PBEsol gives WSi3O8 (C2) (+1% uniaxial deformation along [001]) a maximum first-shell bond length around tungsten of 1.875 Å and an avg. transverse strain εT of -0.163 %.

r²SCAN predicts that NbWCN (R3m) has a D(E) averaged from about 0.2 eV below to about 0.2 eV above EF of 0.334 states/eV per atom and an average vF of 6.375 10⁵ m/s.